* one vanadium adatom on free-standing graphene bearing a Stone-Wales defect: r2SCAN+rVV10 (remark: not checked against measurements; assumes that the spin changes freely) activation energy for penetration of the sheet from the site where it lands 2.86 eV
* single Ti adatom on free-standing pristine graphene under 4% biaxial tensile strain: HSE06+rVV10 on r2SCAN+rVV10 geometries (remark: not checked against measurements) activation energy for penetration of the sheet from the site where it lands 5.97 eV
* one Fe atom on free-standing monolayer h-BN with a six-atom hole (one ring): r2SCAN+rVV10 (remark: not checked against measurements; the atom falls into the opening, which then holds it; leaving the opening costs more) activation energy for penetration of the sheet from the site where it lands 0.00 eV
* single K adatom on a free-standing pristine GaSe monolayer: HSE06+rVV10 on r2SCAN+rVV10 geometries (remark: not checked against measurements) activation energy for penetration of the sheet from the site where it lands 2.95 eV
* Ru/1H-TaS2 monolayer with one upper-face S monovacancy (one Ru atom, no substrate): RPBE on rev-vdW-DF2 geometries (remark: not checked against measurements; a trap on the path costs more to leave; from below, a trap on the path costs more to leave) energy barrier for penetration through the sheet from above, measured from the landing site 1.94 eV, activation energy for passing through the sheet from below, starting from the landing site 1.48 eV
* one W atom on free-standing pristine graphene, at 2% biaxial tension: r2SCAN+rVV10 (remark: not checked against measurements; assumes that the spin changes freely) activation energy for penetration of the sheet from the site where it lands 4.99 eV
* one tin atom on free-standing monolayer 1H-MoTe2 with oxygen in place of one tellurium of the upper face: RPBE on r2SCAN+rVV10 geometries (remark: not checked against measurements; from below, a trap on the path costs more to leave; assumes that the spin changes freely) energy barrier for penetration through the sheet from above, measured from the landing site 1.78 eV, activation energy for passing through the sheet from below, starting from the landing site 1.76 eV
* one Co adatom on free-standing monolayer h-BN with a four-atom hole (one N and its three neighbours) whose 6 rim atoms are replaced by O: rev-vdW-DF2 on r2SCAN+rVV10 geometries (remark: not checked against measurements; assumes that the spin changes freely) activation energy for penetration of the sheet from the site where it lands 0.46 eV